Simulation summary

Formula	Symmetry	Functional	Remark	Energy of mixing from Mg3ZnO4 and Cd3ZnO4 in the Pmmm structure [meV/atom]
ordered Mg0.5Cd0.25Zn0.25O	Pmm2, #25	GGA-PBE	doubtful: it includes the strain energy of another functional's geometry	51.17